[r²SCAN] B₂Ti (No. 191), zinc replacing boron: Bader charge on Zn = -0.60 e, μ(Zn) = 0 μB, defect relaxation volume = 10.3 Å^3, nearest Zn–B separation = 1.92 Å, nearest Zn–Ti separation = 2.45 Å
[r²SCAN] zinc-blende ZnS (F-43m), vacancy of S next to interstitial H, charge +1, atom: Zn with 3 S at 2.25 Å, 2.9 Å from the defect: ground-state Bader charge of Zn = 0.91 e, shift in the QTAIM atomic charge of Zn from its value in the defect-free crystal = -0.03 e
[r²SCAN on r²SCAN+rVV10 geometries] fluorinated w-ZnO(10-10), 11.9 F nm⁻², surface Zn atom (bonded to 2 F and O, and to C of the adsorbate; 1.2 Å below the adsorbate-free surface's top heavy atom) beside reacted AlMe2Cl (split into C2H6Al (on F, O and Zn) and Cl (on Zn)), adsorbed at a surface density of 0.75 × 10¹⁴ per cm² (remark: the surface is metastable, as it has a lower form; other products may be lower): ground-state Bader charge of Zn = 1.34 e, Bader charge on Zn in the core-hole state, including the charge of the hole = 1.91 e
[r²SCAN+rVV10] Zn single atom on free-standing 1L 1T-PtSe₂ with one V_Pt, adsorbed from above: Bader charge on the Zn atom = 0.49 e, μ_Zn (Hirshfeld) = 0.00 μB, net spin moment = 0.0 μB, minimum Zn–Se separation = 2.52 Å
[r²SCAN] Ta (No. 229), Zn_Ta at the unstable stacking fault along the 1/2[1-11] slip path on (110): net atomic charge of Zn from Bader analysis, site nearest the fault plane = -0.65 e, d_min(Zn–X) at the site nearest the fault plane, X = any neighboring atom = 2.791 Å, QTAIM charge of Zn at a site remote from the fault = -0.62 e, shortest bond length of Zn in the bulk-like region away from the fault = 2.868 Å, relaxation volume at a bulk-like site far from the fault plane = -3.2 Å^3
[r²SCAN] Ta2C (P-3m1), Zn migration by the interstitial mechanism: net Bader charge of the Zn atom in the transition state = -0.99 e, magnetic moment of Zn at the transition state = 0 μB, V_rel (saddle point) = 20.7 Å^3, nearest zinc-tantalum distance at the transition state = 2.11 Å
[r²SCAN] RhSi (No. 62), interstitial zinc atom: Bader charge on Zn = 0.07 e, μ(Zn) = 0 μB, defect relaxation volume = 15.5 Å^3, nearest Zn–Si separation = 2.22 Å, nearest Zn–Rh separation = 2.43 Å